We ran CCSD(T)//ωB97X-D3(BJ) on the gas-phase dissociative ionization e⁻ + SnMe2 → SnMe⁺ + CH3 + 2 e⁻ (remark: not checked against measurements) and found that its 0 K thermochemical threshold energy is 9.14 eV. We ran r2SCAN-D4//ωB97X-D3(BJ) on the gas-phase electron-impact dissociative ionization OCH₃ + e⁻ → O⁺ + CH₃ + 2e⁻ (parent molecule: methoxy radical) (remark: not checked against measurements) and found that its 0 K thermochemical threshold energy is 17.58 eV. When the gas-phase dissociative electron attachment e⁻ + MoHCl2 → MoCl2⁻ + H is calculated with CCSD(T)//ωB97X-D3(BJ) (remark: not checked against measurements), the 0 K thermochemical threshold energy is 0.01 eV. We ran CCSD(T)//ωB97X-D3(BJ) on the gas-phase DEA channel V(OH)₄ + e⁻ → V(OH)₃ + OH⁻ (remark: not checked against measurements; some of this molecule's thresholds have a large triples correction) and found that its 0 K thermochemical threshold energy is 2.26 eV. We ran ωB97M-V//ωB97X-D3(BJ) on the gas-phase dissociative electron attachment e⁻ + RuMeCl3 → RuCl3 + CH3⁻ (remark: not checked against measurements; a ground state's spin is unsure) and found that its 0 K thermochemical threshold energy is 1.99 eV. When the gas-phase ion-pair formation e⁻ + GaH(OMe)2 → Ga(OMe)2⁺ + H⁻ + e⁻ is calculated with r2SCAN-D4//ωB97X-D3(BJ) (remark: not checked against measurements), the 0 K thermochemical threshold energy is 10.08 eV. When dissociative electron ionisation of isolated SiH₃OO to SiH₃O⁺ + O + 2e⁻ (cation rearranged) (parent molecule: silylperoxyl radical) is calculated with ωB97M-V//ωB97X-D3(BJ) (remark: not checked against measurements), the 0 K thermochemical threshold energy is 8.83 eV. We ran PBE0-D3(BJ)//ωB97X-D3(BJ) on the gas-phase electron-impact dissociative ionization AsF₂Br + e⁻ → Br⁺ + AsF₂ + 2e⁻ (remark: not checked against measurements) and found that its 0 K thermochemical threshold energy is 14.64 eV. When the gas-phase dissociative electron attachment e⁻ + La(OMe)3 → La(OMe)2 + OCH3⁻ is calculated with PBE0-D3(BJ)//ωB97X-D3(BJ) (remark: not checked against measurements), the 0 K thermochemical threshold energy is 3.01 eV. We ran B2GP-PLYP-D3(BJ)//ωB97X-D3(BJ) on the gas-phase DEA channel As(OH)₂ + e⁻ → As(OH) + OH⁻ (remark: not checked against measurements) and found that its 0 K thermochemical threshold energy is 1.76 eV. When the gas-phase EI fragmentation Mo(O₂CH) + e⁻ → [O₂CH]⁺ (rearrangement ion) + Mo + 2e⁻ is calculated with CCSD(T)//ωB97X-D3(BJ) (remark: not checked against measurements), the 0 K thermochemical threshold energy is 11.23 eV. We ran PBE0-D3(BJ)//ωB97X-D3(BJ) on the loss of O⁻ from OCH₃ on gas-phase electron attachment to leave neutral CH₃ (parent molecule: methoxy radical) (remark: not checked against measurements) and found that its 0 K thermochemical threshold energy is 2.56 eV. We ran r2SCAN-D4//ωB97X-D3(BJ) on the gas-phase dissociative ionization e⁻ + tBuSH → tBu⁺ + SH + 2 e⁻ (parent molecule: tert-butanethiol) (remark: not checked against measurements) and found that its 0 K thermochemical threshold energy is 9.52 eV. We ran PBE0-D3(BJ)//ωB97X-D3(BJ) on the loss of Cl⁻ from SeCl(NCO) on gas-phase electron attachment to leave neutral Se(NCO) (remark: not checked against measurements) and found that its 0 K thermochemical threshold energy is -1.00 eV. We ran r2SCAN-D4//ωB97X-D3(BJ) on the gas-phase dissociative ionization e⁻ + GeH(NH2)2 → GeH(NH2) + NH2⁺ + 2 e⁻ (remark: not checked against measurements) and found that its 0 K thermochemical threshold energy is 12.97 eV. When the electron-induced dipolar dissociation of gaseous TaF₃Cl₂ into F⁻ and TaF₂Cl₂⁺ is calculated with B2GP-PLYP-D3(BJ)//ωB97X-D3(BJ) (remark: not checked against measurements), the 0 K thermochemical threshold energy is 9.69 eV. When the gas-phase dissociative ionization e⁻ + Ru(Me-amd)(CO) → Ru(CO) + Me-amd⁺ (rearranged) + 2 e⁻ (Me-amd: N,N'-dimethylacetamidinato) is calculated with B2GP-PLYP-D3(BJ)//ωB97X-D3(BJ) (remark: not checked against measurements), the 0 K thermochemical threshold energy is 11.72 eV. When dissociative electron ionisation of an isolated Co(SiH₃)(CO) molecule into Co(SiH₃)⁺, neutral CO and 2 outgoing electrons is calculated with r2SCAN-D4//ωB97X-D3(BJ) (remark: not checked against measurements), the 0 K thermochemical threshold energy is 9.46 eV. When the electron-impact fragmentation of IrH(PF₃) gas into the positive ion IrH⁺ and the negative ion PF₃⁻ is calculated with ωB97M-V//ωB97X-D3(BJ) (remark: not checked against measurements; unsure, as CCSD(T) disagrees; includes a large, rough spin-orbit shift), the 0 K thermochemical threshold energy is 11.20 eV. When the gas-phase dissociative electron attachment e⁻ + GaH2(NEtMe) → GaH2⁻ + NEtMe is calculated with CCSD(T)//ωB97X-D3(BJ) (remark: not checked against measurements), the 0 K thermochemical threshold energy is 2.35 eV. When the reaction WO(NH₂)(g) + e⁻ → WO(g) + NH₂⁺(g) + 2e⁻ is calculated with CCSD(T)//ωB97X-D3(BJ) (remark: not checked against measurements; a ground state's spin is unsure), the 0 K thermochemical threshold energy is 14.89 eV. We ran PBE0-D3(BJ)//ωB97X-D3(BJ) on the gas-phase ion-pair formation e⁻ + GaF3(CO) → GaF3⁻ + CO⁺ + e⁻ (remark: not checked against measurements) and found that its 0 K thermochemical threshold energy is 12.62 eV. We ran ωB97M-V//ωB97X-D3(BJ) on the gas-phase ion-pair formation e⁻ + Sn(OMe)2 → Sn(OMe)⁺ + OCH3⁻ + e⁻ (remark: not checked against measurements) and found that its 0 K thermochemical threshold energy is 8.42 eV. When the gas-phase electron-impact dissociative ionization WH₂Cl + e⁻ → Cl⁺ + WH₂ + 2e⁻ is calculated with r2SCAN-D4//ωB97X-D3(BJ) (remark: not checked against measurements), the 0 K thermochemical threshold energy is 17.54 eV.